Simulation summary

DFT-r2SCAN run on Ba12V4O19 in C2/m, (1 1 0) slab, O termination above 2 O finished: workfunction = 2.06 eV
r²SCAN with HSE06 band edges run on cubic double perovskite Ba2YTaO6, Ta vacancy (remark: The perfect crystal gains by a distortion that a defect or a carrier set off in another calculation, so it is probably unstable at 0 K, and these numbers are for the undistorted form) finished: (3+/2+) thermodynamic transition level above the valence band edge = 1.24 eV, (3+/2+) thermodynamic transition level below the conduction band edge = 3.72 eV, (2+/-) thermodynamic transition level above the valence band edge = 1.51 eV, (2+/-) thermodynamic transition level below the conduction band edge = 3.45 eV, (4-/5-) thermodynamic transition level above the valence band edge = 2.13 eV, (4-/5-) thermodynamic transition level below the conduction band edge = 2.83 eV